Simulation summary

Within r²SCAN, an O atom (bonded to 2 In and 2 Zn; 2.62 Å from the defect) at an O vacancy holding one H (charge -1; as H on metal; the missing O was bonded to 1 In and 2 Zn; nearest metals Zn at 1.6 Å, Zn at 1.8 Å, In at 1.8 Å, In at 2.8 Å and Zn at 2.8 Å) in amorphous phase of In-Ga-Zn-O with 1:1:4 cation stoichiometry (remark: such values missed their lab check; a learned potential made the glass; metals trap two of the electrons, and in HSE06 such forms are almost never as stable as charge +1) is found to have a quadrupole coupling C_Q of ¹⁷O of -2.21 MHz and a field-gradient asymmetry η of 0.82.

Within HSE06 on r²SCAN geometries, an O atom (bonded to 4 Ga; 3.87 Å from the defect) at an O vacancy (charge +2; the missing O was bonded to 3 Ga; nearest metals Ga at 1.6 Å, Ga at 2.1 Å, Ga at 2.2 Å, Ga at 3.1 Å and Ga at 3.3 Å) in glassy Ga₂O₃ (remark: such values missed their lab check; a learned potential made the glass; includes a lasting rearrangement of the glass) is found to have a quadrupole coupling C_Q of ¹⁷O of 3.89 MHz.